Compound & Space group & Functional & Result \\
\hline
Al4IrCoY2 & Amm2, #38 & r²SCAN & imaginary dielectric function ε2 (interband only) at 0.5 eV 53; imaginary dielectric function ε2 (interband only) at 0.75 eV 35; imaginary dielectric function ε2 (interband only) at 1 eV 28; imaginary dielectric function ε2 (interband only) at 1.25 eV 22; imaginary dielectric function ε2 (interband only) at 1.5 eV 20; imaginary dielectric function ε2 (interband only) at 2 eV 17 \\
Cu2Ba2P2Te2O13 & C2/c, #15 & r²SCAN & conduction-band density-of-states effective mass 3.0 mₑ; effective conduction band density of states (300 K) 1.3e+20 cm⁻³; gap to the next-higher conduction band in the same spin channel 0.01 eV; energy distance to the bottom of the conduction band of opposite spin 0.12 eV; mh* 5.2 mₑ; m*_DOS,h 7.2 mₑ \\
Ir3RhLa2Sb4 & P-4m2, #115 & r²SCAN & average La Bader charge 1.62 e; average Rh Bader charge -0.62 e; average Ir Bader charge -1.24 e; average Sb Bader charge 0.27 e \\
Ni7SbAs2 & I4/mmm, #139 & r²SCAN & spectral extent of optical hyperbolicity 0.00 eV; average imaginary part of the interband relative permittivity (800–2500 nm) 37 \\
LaNaFr2At6 & Fm-3m, #225 & r2SCAN+rVV10 & E_form -1.45 eV atom⁻¹ \\
HgPF6Br & P1, #1 & r2SCAN+rVV10 & EFG Vzz (P) -0.83 ×10²¹ V/m²; η of the EFG at P 0.22; EFG Vzz (Br) 50.0 ×10²¹ V/m²; η of the EFG at Br 0.87; absolute value of the nuclear quadrupole coupling constant of bromine 374 MHz; highest ν_NQR(Br) 209 MHz \\
AcCeB12 & P4/mmm, #123 & r²SCAN & Bader volume averaged over Ce sites 19.4 Å^3; Bader volume averaged over Ac sites 21.4 Å^3; Bader volume averaged over B sites 8.7 Å^3 \\
SmPrBr5 & P2_1/m, #11 & r2SCAN+rVV10 & me*[010] 0.82 mₑ; effective mass of electrons at an angle of 14° to [101] 3.5 mₑ; effective mass of electrons at an angle of 15° to [10−1] 13 mₑ \\
Sr2Mg5Zn4 & C2/m & r²SCAN & ρ × λ (worst axis) 19.3 ×10⁻¹⁶ Ω m² \\
PuHgH2Cl8 & P-1, #2 & r2SCAN+rVV10 & magnetic moment per atom 0.33 μB/atom \\
Na3MnNp2Te6 & C2/m & r2SCAN+rVV10 & theoretical energy gap 0.00 eV \\
Cr3RhN & Pm-3m & r²SCAN & EFG Vzz (Cr) -5.17 ×10²¹ V/m²; η of the EFG at Cr 0.18; absolute value of the nuclear quadrupole coupling constant of chromium 18.8 MHz; highest ν_NQR(Cr) 9.43 MHz; EFG Vzz (Rh) 0.91 ×10²¹ V/m²; η of the EFG at Rh 0.00 \\